Formula; Symmetry; Theory; Mean distance from the V site to its first shell of neighbours [Å]
AlGaV2O8; Cm, monoclinic; r2SCAN; 1.868
V4Rh4As3P; Pm; r2SCAN; 2.830
VWO5; Cm, monoclinic; r2SCAN; 1.620